Calculated properties

hexagonal Ti₂AlC (P6₃/mmc) (Mₙ₊₁AXₙ structure, (0001) plane sheared along [11̄00], remaining stresses relaxed to zero) was studied in r²SCAN, where its bond distance r_Ti–Al (bond with the largest elongation, shear strain 11.5%) equals 3.265 Å, its bond distance r_Ti–Al (bond with the largest elongation, shear strain 12.2%) equals 3.310 Å, its bond distance r_Ti–Al (bond with the largest elongation, shear strain 12.7%) equals 3.341 Å, its bond distance r_Ti–Al (bond with the largest elongation, shear strain 13.1%) equals 3.375 Å and its bond distance r_Ti–Al (bond with the largest elongation, shear strain 14%) equals 3.452 Å.